Formula	Symmetry	Theory	Result
γ-Ge3N4	Fd-3m	r²SCAN	Ge-projected mean phonon frequency 269 1/cm; N-projected mean phonon frequency 609 1/cm
SrPt5	P6/mmm	r²SCAN	Sr-projected mean phonon frequency 116 1/cm; Pt-projected mean phonon frequency 116 1/cm
RhBr3	C2/m	r2SCAN+rVV10	Rh-projected mean phonon frequency 197 1/cm; Br-projected mean phonon frequency 138 1/cm
rhombohedral BiY3Li4Se8	R-3m	r²SCAN	Li-projected mean phonon frequency 173 1/cm; Y-projected mean phonon frequency 139 1/cm; Bi-projected mean phonon frequency 78 1/cm; Se-projected mean phonon frequency 128 1/cm
tetragonal Ag2SrBaS2F2	P4mm	r²SCAN	Ag-projected mean phonon frequency 71 1/cm; Ba-projected mean phonon frequency 104 1/cm; Sr-projected mean phonon frequency 123 1/cm; S-projected mean phonon frequency 193 1/cm; F-projected mean phonon frequency 244 1/cm
monoclinic RuZnO4	P2/c	r²SCAN	phonon band center 362 1/cm; equivalent Debye temperature for the first phonon frequency moment 694 K; largest frequency gap in the phonon band structure 18 1/cm; vibrational zero-point energy 67.3 meV atom⁻¹; constant-volume specific heat capacity at 298 K 0.494 J g⁻¹ K⁻¹
triclinic W2CoLi2O8	P-1	r2SCAN+U	Li-projected mean phonon frequency 355 1/cm; Co-projected mean phonon frequency 199 1/cm; W-projected mean phonon frequency 198 1/cm; O-projected mean phonon frequency 476 1/cm
orthorhombic SrBa3S4	Cmmm	r2SCAN+rVV10	Ba-projected mean phonon frequency 92 1/cm; Sr-projected mean phonon frequency 109 1/cm; S-projected mean phonon frequency 182 1/cm